First-principles data

| compound | space group | case | method | remark | result |
|---|---|---|---|---|---|
| Fe2Ir | C2/m | - | HISS | - | mean density of states in a window of roughly ±0.2 eV centred on EF 0.277 states/eV per atom; spin polarization near the Fermi level -21.19 %; max. atomic spin moment ms 3.338 μ_B |
| monoclinic Hf4S | P2/c | - | DFT-PBEsol | - | mean density of states in a window of roughly ±0.2 eV centred on EF 0.554 states/eV per atom |
| TaFe4Al3 | P4/mmm | (110) surface, 4.1 Å film | DFT-PBEsol | - | mean density of states in a window of roughly ±0.2 eV centred on EF 1.018 states/eV per atom; max. atomic spin moment ms 2.098 μ_B |
| orthorhombic SrIn5(100) surface | Cmmm | 7.0 Å thick layer | WC | doubtful | mean density of states in a window of roughly ±0.2 eV centred on EF 0.527 states/eV per atom |
| tetragonal TiW4(110) surface | I4/m | 19.9 Å thick layer | DFT-PBEsol | - | mean density of states in a window of roughly ±0.2 eV centred on EF 0.709 states/eV per atom |
| cubic LaYRuCu(110) surface | F-43m | 4.9 Å thick layer | DFT-PBEsol | - | mean density of states in a window of roughly ±0.2 eV centred on EF 0.709 states/eV per atom |
| cubic BaSrIn(110) surface | F-43m | 11.5 Å thick layer | mTASK | doubtful: the run may have ended in a false, metastable or unconverged electronic or spin state | mean density of states in a window of roughly ±0.2 eV centred on EF 1.496 states/eV per atom |
| orthorhombic Hf2BN | Cmcm | - | hybrid DFT (HSE06) | - | mean density of states in a window of roughly ±0.2 eV centred on EF 0.231 states/eV per atom |